Calculated properties

According to HSE06 on r2SCAN geometries, an In atom (with a share of the trapped electrons; neighbours O at 2.20, 2.28, 2.29 and 2.38 Å; H at 1.83 Å; nearest metal Ga at 2.63 Å; 1.83 Å from the defect) at an O vacancy with one H 2.8 Å away (charge -1; as H on metal; the missing O was bonded to 1 In, 1 Ga and 2 Zn; the metals nearest to the vacant site are Ga at 1.5 Å, In at 1.8 Å, Zn at 2.7 Å, Zn at 2.9 Å and Zn at 3.0 Å) in amorphous In-Ga-Zn oxide (In:Ga:Zn = 3:1:2) (remark: such values missed their lab check, which had only other elements; a learned potential made the glass; it may ionize in a larger cell; metals trap two of the electrons, and in HSE06 such forms are almost never as stable as charge +1) has a nuclear quadrupole interaction constant C_Q(¹¹⁵In) of -377 MHz and an electric field gradient asymmetry parameter of 0.52.